Crystal & Case & Theory & Remark & Result \\
\hline
H-terminated 4H-SiC(0001) & reaction H* + H* → H2(g) (recombinative desorption) at two neighbouring top atoms (Si-H and Si-H), 0.98 nm² cell & transition-state theory on r²SCAN+rVV10 & this method missed its lab check on barriers; a spin crossing wasn't calculated & log k (base 10, s⁻¹), 1100 °C 3.9; log k (base 10, s⁻¹), 1350 °C 5.7; log k (base 10, s⁻¹), 1600 °C 7.0 \\
F-substituted SnO2 (P42/mnm, O-site dopant fraction x = 3.12%, N_F = 1.7×10²¹ cm⁻³) & periodic array of neutral dopants, at the undoped r2SCAN lattice, no spin-orbit coupling & LAK on r²SCAN geometries & the same calculation in HSE06 missed its lab check & optical effective mass along the c axis (undoped host, rigid bands, same electron concentration) 0.397 m_e; optical effective mass for E ⊥ c (pure host, rigid bands, equal electron count) 0.489 m_e \\